otherwise H-passivated Ge(001)-2×1 surface, reaction Si2Cl6(g) → Si2Cl5* + Cl* (dissociative adsorption) at the two atoms of one dimer (bare Ge and bare Ge), 2.56 nm² slab cell by r2SCAN+rVV10 → d_Si-Ge (new bond, final state) 2.39 Å, d_Cl-Ge (new bond, final state) 2.19 Å